DFT results

Q: What does PBEsol ΔSCF on r²SCAN geometries give for the Y–Ti complex (Y<sub>Hf</sub>–Ti<sub>Hf</sub>) in baddeleyite-type HfO<sub>2</sub> (charge -1, atom: Ti with 7 O at 1.82 to 2.47 Å, part of the defect) (remark: such values missed their lab check, which had only other elements)?
A: The Ti 2p core-level binding energy shift relative to substitutional Ti on the Hf site in charge state 0 is -0.26 eV.

Q: What does r²SCAN on r²SCAN+rVV10 geometries give for a surface Ge atom (bonded to 3 Ge, and to Si of the adsorbate; 0.5 Å below the adsorbate-free surface's top heavy atom) beside reacted SiI4 (split into I2Si (on Ge) and 2 × I (on Ge)) on clean (100) surface of germanium with p(2×2) ordering of buckled dimers (adsorbed at an areal density of 0.78/nm²) (remark: other products may be lower)?
A: The ground-state Bader charge of Ge is -0.08 e and the QTAIM charge of Ge in the presence of the core hole, including the hole's charge is -0.47 e.

Q: What does r²SCAN+rVV10 give for tetragonal (P42/nmc) Hf0.25Zr0.75O2 with Gd on 6.25% of the cation sites and compensating vacancies on 1.56% of the O sites (stress-free, one quasi-random Zr23Hf7Gd2O63 cell)?
A: The mean Born charge of gadolinium is 4.05 e, the mean Born charge of zirconium is 5.40 e, the mean Born charge of hafnium is 5.27 e and the mean Born charge of oxygen is -2.69 e.

Task: estimate the r2SCAN meta-GGA result for an In atom (bonded to 6 O; 3.56 Å from the defect) at interstitial H (charge -1; as H on metal; nearest metals In at 1.8 Å, Zn at 2.7 Å, In at 2.9 Å, In at 3.3 Å and Ga at 3.3 Å) in amorphous In-Ga-Zn-O (In:Ga:Zn = 10:1:1) (remark: not checked against measurements; a learned potential made the glass; the structure isn't a minimum in HSE06; usually not the lowest form at this charge; without the cell's charged background, about 0.2 eV higher per unit of positive charge; with the core hole its sign may differ).
Answer: In 1s BE shift (initial state only) vs. mean In BE of the defect-free film 0.01 eV and In 1s binding energy shift without final-state effects, relative to the same atom in the absence of the defect -0.02 eV

Task: estimate the HISS result for a Mo atom occupying an Al lattice site in alpha-Al<sub>2</sub>O<sub>3</sub> (N↑ − N↓ equivalent to 1 μB at q = +2 and 2 μB at q = +1) (remark: such values missed their lab check).
Answer: E<sub>rel</sub> (q = +2, from the q = +1 geometry) 1.26 eV, S (q = +2, from the q = +1 geometry) 15, effective phonon energy ħΩ in charge state +2, along the +2/+1 configuration coordinate 75 meV, E<sub>rel</sub> (q = +1, from the q = +2 geometry) 1.31 eV, S (q = +1, from the q = +2 geometry) 16 and effective phonon energy ħΩ in charge state +1, along the +2/+1 configuration coordinate 71 meV

Task: estimate the harmonic transition-state theory on r²SCAN+rVV10//rev-vdW-DF2 result for the reaction Co(tmeda)Cl2* → Co(tmeda)Cl* + Cl* on Si-terminated CoSi2(111) precovered with 6.1 I per nm² (1.49 nm² cell, tmeda: tetramethylethylenediamine) (remark: the same calculation in rev-vdW-DF2 missed its lab check on clean surfaces' barriers; an adsorbed state may be short-lived; the layer rearranges into a higher form than its reference, and a lower one may exist; the search may have missed a lower arrangement of the layer; no saddle, and the path may rise further; may be too fast, as any rise to the separated fragments isn't counted).
Answer: log10 k<sub>f</sub>(200 °C) in s⁻¹ 11.5, log10 k<sub>f</sub>(300 °C) in s⁻¹ 11.7 and log10 k<sub>f</sub>(400 °C) in s⁻¹ 11.7

Task: estimate the r2SCAN meta-GGA result for an O atom (bonded to 3 Ga; 2.47 Å from the defect) at interstitial H (charge -1; as a hydroxyl; nearest metals Ga at 2.4 Å, Ga at 2.4 Å, Ga at 2.6 Å, Ga at 2.6 Å and Ga at 2.6 Å) in amorphous Ga2O3 (remark: not checked against measurements; a learned potential made the glass; metals trap two of the electrons; includes a lasting rearrangement of the glass; without the cell's charged background, about 0.2 eV higher per unit of positive charge; with the core hole its sign may differ).
Answer: O 1s BE shift (initial state only) vs. mean O BE of the defect-free film 0.19 eV and O 1s binding energy shift without final-state effects, relative to the same atom in the absence of the defect -0.47 eV

Q: What does r2SCAN meta-GGA give for an O atom (bonded to 3 Ga; 3.33 Å from the defect) at interstitial H (charge -1; as a hydroxyl; nearest metals Zn at 2.2 Å, Zn at 2.4 Å, Ga at 2.5 Å, Ga at 3.0 Å and Ga at 3.0 Å) in amorphous Ga-Zn oxide (Ga:Zn = 1:1) (remark: not checked against measurements; a learned potential made the glass; metals trap two of the electrons; includes a lasting rearrangement of the glass; without the cell's charged background, about 0.2 eV higher per unit of positive charge; with the core hole its sign may differ)?
A: The O 1s BE shift (initial state only) vs. mean O BE of the defect-free film is 0.66 eV and the O 1s binding energy shift without final-state effects, relative to the same atom in the absence of the defect is 0.28 eV.

Task: estimate the ωB97X-D3(BJ) result for gaseous P(SMe)3⁻ (doublet, anion of: tris(methanethiolato)phosphine).
Answer: P Hirshfeld charge -0.10 e, least positive Hirshfeld charge on one methanethiolato ligand -0.46 e, most positive Hirshfeld charge on one methanethiolato ligand -0.22 e, P Hirshfeld spin population 0.43, lowest Hirshfeld spin population on one methanethiolato ligand 0.08 and highest Hirshfeld spin population on one methanethiolato ligand 0.40

Task: estimate the r2SCAN meta-GGA result for C interstitial at the Σ5 (310)[001] symmetric tilt GB in fcc Cu (one carbon atom for every 0.20 nm² of grain boundary, elongated normal to it at 0 K with transverse dimensions constrained, 40-site bicrystal of least width 3.6 Å, boundaries separated by 12 Å, strain based on the clean bicrystal's length, positive values tensile).
Answer: normal traction at 18% strain 15.6 GPa, normal traction at 18.75% strain 15.4 GPa and normal traction at 19.5% strain 12.3 GPa

Q: What does PBE0-D3(BJ)//ωB97X-D3(BJ) give for the gas-phase oxidative addition IrCl3 + H2O → IrH(OH)Cl3 (remark: the same calculation in ωB97M-V missed its lab check on transition metals' reaction enthalpies; strong spin-orbit coupling is left out)?
A: The enthalpy of reaction at 298 K is -12.9 kJ mol⁻¹.

Task: estimate the PBEsol ΔSCF on r²SCAN+rVV10 geometries result for a surface Co atom (bonded to 9 Co, and to C of the adsorbate; 0.1 Å above the adsorbate-free surface's top heavy atom; one of 3 alike) beside the adsorbed product of the step InMe3 → InMe2* + Me* on clean Co(0001) (adsorbed at an areal density of 1.19/nm²) (remark: its lab check passed, but had no case like this; the product may have lower forms; about the mean of a spin-split line).
Answer: Co 2p3/2 BE shift from the substrate signal -0.14 eV

Task: estimate the rev-vdW-DF2 result for adsorbed CHOH on Mo(321) (cyclopentadienyl precoverage 2.4 nm⁻²) (slab cell with a surface area of 1.67 nm²) (remark: the layer has a lower arrangement that the search missed).
Answer: net Bader charge of the adsorbate -0.82 e, adsorption-induced work function change 0.05 eV and harmonic ν<sub>max</sub> of the adsorbate 3169 cm^-1

Task: estimate the r²SCAN ΔSCF result for an In atom (with a share of the trapped electrons; neighbours O at 2.14, 2.20, 2.20 and 2.25 Å; nearest metal In at 3.13 Å; 1.84 Å from the defect) at an O vacancy (charge 0; the missing O was bonded to 4 In; nearest metals In at 1.8 Å, In at 1.9 Å, In at 2.4 Å, In at 2.5 Å and Ga at 3.5 Å) in non-crystalline In-Ga oxide of metal composition In:Ga = 2:1 (remark: not checked against measurements; a learned potential made the glass).
Answer: In 3d core-level binding energy shift relative to the In average in the defect-free film -0.46 eV

Q: What does r²SCAN with semicore states give for an O atom (bonded to 2 In and 2 Zn at 1.96 to 2.42 Å) in amorphous In-Zn oxide (In:Zn = 2:1) (defect-free, quenched sample 7) (remark: such values missed their lab check; a learned potential made the glass)?
A: The ¹⁷O quadrupole coupling constant (C_Q) is -1.64 MHz.

Task: estimate the r²SCAN+rVV10 result for the reaction N-GaMe2* + NH3 + NH3 → N-GaMe(NH2)* + CH4 + NH3 (co-reactant's ligand exchange; following N-H* + GaMe3 → N-GaMe2* + CH4; the grafted Ga is bonded to one N and one NH2 of the surface) on β-Si3N4(0001) with 6.0 NH2 and 6.0 NH per nm² (1.50 nm² cell).
Answer: TS bond length of the new H-N bond 1.03 Å, TS bond length of the new H-C bond 1.36 Å, TS bond length of the new Ga-N bond 1.89 Å, interatomic N-H distance at the TS for the shorter of two bonds that break 1.40 Å, transition-state N-H bond length, longer of the two bonds broken 2.08 Å and saddle-point distance R(Ga···C) of the bond broken in the reaction 2.25 Å

Task: estimate the r²SCAN+rVV10 result for the band of the umbrella of CH3 bonded to C (2 modes per cell) at the reacting site before the step O-AlMe(OiPr)* + H2O → O-Al(OH)(OiPr)* + CH4 (earlier: AlMe2(OiPr) monomer binds at O-H and loses Me as CH4) on a-InGaZnO<sub>4</sub> surface at a coverage of 6.9 OH/nm² (1.2 nm² per periodic cell) (remark: such values missed their lab check in r2SCAN+rVV10; one small patch, and a learned potential made the glass).
Answer: harmonic frequency ω of the band's lowest-frequency mode 1383 cm^-1 and highest harmonic frequency in the band 1401 cm^-1

Task: estimate the r²SCAN ΔSCF on r²SCAN+rVV10 geometries result for a C atom (in C5H12CuNO; bonded to 3 H and C) of the adsorbed product of the step Si-H* + Cu(dmap)2 → Si-Cu(dmap)* + Hdmap (dmap = 1-dimethylamino-2-propoxo) on H-terminated Si(100)-(2×1) (one H per dimer atom) (adsorbed at an areal density of 0.85/nm²) (remark: not checked against measurements; the product may have lower forms).
Answer: shift in C 1s core ionisation energy relative to carbon attached to 4 H in CH<sub>4</sub> gas -1.64 eV, ΔBE_initial(C 1s) vs. C bonded to 4 H in CH<sub>4</sub>(g) 0.44 eV and final-state effect on the C 1s core-electron binding energy shift from C bonded to 4 H in gaseous CH<sub>4</sub> -2.08 eV

Q: What does RPBE ΔSCF on r²SCAN+rVV10 geometries give for a surface Pd atom (bonded to 9 Pd, and to Ti of the adsorbate; level with the adsorbate-free surface's top heavy atom; one of 3 alike) beside the adsorbed product of the step TiCl4 → TiCl3* + Cl* on clean Pd(111) (adsorbed at an areal density of 0.95/nm²) (remark: its lab check passed, but had no case like this; the product may have lower forms)?
A: The Pd 3d5/2 core-level binding energy (CLBE, Fermi-level reference, aligned to one measured peak) is 335.39 eV and the Pd 3d5/2 BE shift from the substrate signal is 0.30 eV.

Task: estimate the rev-vdW-DF2 on r²SCAN+rVV10 geometries result for one Sr atom on suspended single-layer 1H-MoSe<sub>2</sub> with a vacancy cluster of one Mo plus three nearest-neighbour Se atoms, cut from the top face (remark: the same calculation in r2SCAN+rVV10 missed its lab check).
Answer: binding energy at the most stable site, relative to the free atom (positive = bound) 3.78 eV, E<sub>TS</sub> (through-sheet penetration, free atom = 0) -2.21 eV, energy at the most stable site relative to an adatom on the pristine sheet -2.78 eV and E<sub>TS</sub> for penetration vs. adatom on the pristine sheet -1.21 eV

Q: What does rev-vdW-DF2 with spin-orbit coupling give for a bilayer of GaSe-type In2SeTe (Te-In-In-Se from the bottom) on GaSe-type In2SeTe (Se-In-In-Te from the bottom) in AbbA BccB stacking (sites lettered from the bottom, anions in capitals) (remark: not checked against measurements)?
A: The valence band edge E<sub>v</sub> at the zone centre relative to the vacuum above the top surface is -5.475 eV, the layer 1 character of the valence-band maximum (bottom layer = 1) is 43 %, the layer 2 character of the valence-band maximum (bottom layer = 1) is 57 %, the vacuum-aligned CBM at the Gamma point (top-side vacuum reference) is -4.939 eV, the CBM weight on layer 1 from the bottom is 51 % and the CBM weight on layer 2 from the bottom is 49 %.

Q: What does DD-PBE0 on HSE06 geometries give for Sn on Ge's site next to a vacancy of Si in zinc-blende SiGe (space group F-43m) (an ordered alloy, charge 0, spin 1, about C3v symmetry, nucleus: Si with 4 Ge at 2.39 to 2.41 Å, 2.4 Å from the atom with the most spin, mean of 6 alike) (remark: the ground state is unsure; probably depends on the cell's size; the isotropic part lacks core polarization)?
A: The ²⁹Si isotropic hyperfine coupling constant is -3.68 MHz and the b(²⁹Si) (A∥ = a + 2b) is -2.24 MHz.

Task: estimate the optB86b-vdW on r²SCAN geometries result for Pd diffusing by the vacancy mechanism in ZrC (space group Fm-3m) (substitutional on the Zr site, paired with a Zr vacancy, chemical potentials limited by the elemental phases or spontaneous vacancy formation, competing compounds neglected) (remark: the same calculation in r2SCAN missed its lab check; a lower path may be missing; diffusion in real samples may be far faster).
Answer: Zr-rich activation energy for diffusion via equilibrium vacancies 9.54 eV and C-rich activation energy for diffusion via equilibrium vacancies 8.35 eV

Q: What does LAK on r²SCAN geometries give for a Ga atom (neighbours O at 1.85, 1.86, 1.87 and 2.06 Å; H at 1.89 Å; nearest metal Ga at 2.81 Å; 1.45 Å from the defect) at an O vacancy holding one H (charge 0; as H on metal; the missing O was bonded to 1 In and 3 Ga; nearest metals Ga at 1.4 Å, Ga at 2.2 Å, In at 2.3 Å, Ga at 2.7 Å and Ga at 3.3 Å) in non-crystalline In-Ga oxide of metal composition In:Ga = 1:2 (remark: a learned potential made the glass; it may ionize in a larger cell; this form is never the stable one in HSE06)?
A: The s-projected atomic spin population (PAW sphere) is 0.011 electrons, the p-orbital spin population in the atom's PAW sphere is 0.016 electrons and the d contribution to the atomic spin moment inside the PAW sphere is 0.012 electrons.